Computed values

formula	case	functional	Zn-F distance at the transition state (a bond that the reaction forms) [Å]	O-H distance at the transition state (a bond that the reaction forms) [Å]	fluorine–hydrogen separation in the transition state for the bond that breaks [Å]	oxygen–zinc separation in the transition state for the bond that breaks [Å]
hydroxylated wurtzite ZnO(10-10), with 3.0 terminal OH, 3.0 bridging OH and 3.0 H2O per nm²	etch step *Zn + *OH + HF(g) → *Zn-F + H2O(g) (HF turning OH into H2O), 1.34 nm² supercell	r2SCAN+rVV10	2.56	1.08	1.29	2.06